Computed values

AsIn3S3 in Cm; MACE-MPA-0+D3(BJ) (machine-learned potential); E_f: -0.5 eV per atom
FrCs3Br4 in Cmmm, -1.5% biaxial strain in the (010) plane; r2SCAN+D3(BJ)-ATM (remark: without LO-TO splitting); highest phonon wavenumber at q = 0 (without LO–TO splitting): 90 cm-1
Br2CoF2K2 in C2/m, biaxial ε∥ = +2%, (001) plane; r2SCAN+rVV10 (remark: doubtful: the cell isn't fully relaxed); magnetization M: 0.4 μB/atom
VPt3 in Pm-3m, -2% uniaxial strain along [111]; r2SCAN; lowest Γ-point phonon frequency excluding acoustic modes (imaginary reported as negative): 112.7 cm-1
Nb-Pt compound Nb4Pt in R-3m; HSE06; atomic volume: 17 Å³ per atom
Hf-Zr-Ti-Rh compound Hf6ZrTiRh4 in I4mm; optB88-vdW; density of states within about 0.4 eV of the Fermi energy: 0.792 states/eV per atom
ScMoN3 (scandium molybdenum nitride) in Ama2, +4.5% (100) biaxial strain, out-of-plane dimension fixed; PBEsol (remark: without LO-TO splitting); highest phonon wavenumber at q = 0 (without LO–TO splitting): 871 cm-1
TaFe2In in Fm-3m; r2SCAN; lowest Γ-point phonon frequency excluding acoustic modes (imaginary reported as negative): 170.1 cm-1